Computed values

## tetragonal Fr2AgSbBr2Cl4 (I4/mmm, tetragonal)
HSE results
calculated band gap: 1.90 eV

## trigonal NaGaS2 (P-3m1, trigonal), lattice parameters set to NaInS2 values
GW (G0W0@HSE06) results
calculated band gap: 2.88 eV

## tetragonal V2Mn (I4/mmm, tetragonal)
HISS results
calculated band gap: 0.00 eV

## cubic Li3PS4 (P-43m, cubic)
r²SCAN results
calculated band gap: 3.49 eV

## tetragonal ZnGaAlS4 (I-4, tetragonal)
r²SCAN results
calculated band gap: 3.50 eV

## tetragonal RbK4CuO2S (P4/mmm, tetragonal)
DD-r2SCANH results
calculated band gap: 4.29 eV

## orthorhombic CaLuNO (Pmma, orthorhombic)
r²SCAN results
calculated band gap: 1.77 eV

## tetragonal NbSiP (P4/nmm, tetragonal)
BLYP results
calculated band gap: 0.00 eV

## orthorhombic Ca4TiSiO8 (Cmmm, orthorhombic)
MS2 results
calculated band gap: 3.21 eV

## tetragonal BaLaS2F (P4/nmm, tetragonal), -0.5% (100) biaxial strain
r²SCAN results
calculated band gap: 0.83 eV

## trigonal C4VMo7 (P3m1, trigonal)
r²SCAN results
calculated band gap: 0.00 eV

## TiNb2Mn3 (P4/mmm), +1% uniaxial strain along [100], other dimensions held
r2SCAN-L results
calculated band gap: 0.00 eV